DFT results

* CrTiSi3C5 (P3m1): DFT-PBEsol shear modulus (VRH average) 86.74 GPa, Hill-averaged Young's modulus 227.6 GPa, single-crystal elastic constant C11 376.4 GPa, single-crystal elastic constant C12 125.7 GPa, single-crystal elastic constant C13 109.1 GPa, single-crystal elastic constant C33 374.4 GPa
* Ti2SiC (P4/mmm): DFT-PBEsol (remark: doubtful: the cell and its end members may not have kept one structure) excess enthalpy over a mechanical mixture of Fm-3m TiC and Fm-3m TiSi 440.3 meV/atom
* NbHfCN (R3m): hybrid DFT (HSE06) density of states N(E) averaged over approximately EF ± 0.2 eV 0.265 states/eV per atom, average band velocity magnitude at EF 7.931 10⁵ m/s
* TiAu4Ag (C2/m): DFT (r2SCAN) formation energy -0.2 eV per atom